Calculated properties

| compound | method | remark | adsorption energy of the atom from vacuum, after it has incorporated into or reconstructed the surface [eV] |
|---|---|---|---|
| isolated W adatom on Al(111) with 25% Ta in the top layer | r2SCAN+rVV10 | this method missed its lab check on metal adatoms; the added element's arrangement is assumed; one such structure, met by chance | -6.803 |
| Ru/Cu(2 ML)/W(110) (single adatom, pseudomorphic film) | r2SCAN+rVV10 | this method missed its lab check on metal adatoms; a lower site may have been missed; functionals disagree on its spin; the added element's arrangement is assumed; one such structure, met by chance | -6.562 |
| single Ru adatom on Cl-covered Pt(111) (θ_Cl = 0.25 ML) | GGA-PBEsol | the same calculation in r2SCAN+rVV10 missed its lab check on metal adatoms; a lower site may have been missed; functionals disagree on its spin; the clean slab's structure differs between functionals; the added element's arrangement is assumed; one such structure, met by chance | -6.997 |